Calculated properties

formula  system  functional  remark  result
the reaction CH3CH2CHCH2* → CH3CHCHCH2* + H* on Ir(100)  -  harmonic transition-state theory on rev-vdW-DF2  this method missed its lab check on barriers  log10(k<sub>1</sub>/s⁻¹), forward step, T = 200 °C 10.3; log10(k<sub>1</sub>/s⁻¹), forward step, T = 300 °C 10.7; log10(k<sub>1</sub>/s⁻¹), forward step, T = 400 °C 10.9; base-10 logarithm of the per-site reverse rate constant in s⁻¹ at 300 °C and unit coverages 4.6; log10 of the probability of reaction per surface impingement from the gas at 300 °C 0.0
the reaction hfac* + CH3OH* → Hhfac* + CH3O* on Rh(100)  Hhfac: hexafluoroacetylacetone (enol), hfac: hexafluoroacetylacetonate  harmonic transition-state theory on optB88-vdW//rev-vdW-DF2  the same calculation in rev-vdW-DF2 missed its lab check on barriers; a lower minimum lies just before the saddle  log10 of the forward reaction rate per site in s⁻¹ at unit coverages and 200 °C 13.0; log10 of the forward reaction rate per site in s⁻¹ at unit coverages and 300 °C 12.8; log10 of the forward reaction rate per site in s⁻¹ at unit coverages and 400 °C 12.6